| formula | space group | system | functional | remark | result |
|---|---|---|---|---|---|
| Mo3ON | P-3m1 | - | r²SCAN | - | magnetic moment 0.00 μB per atom |
| Ni3Ga2GeSi3 | Cmce | (601) surface, no spin | r²SCAN | perhaps lowered by a distortion | surface energy 1.18 J/m² |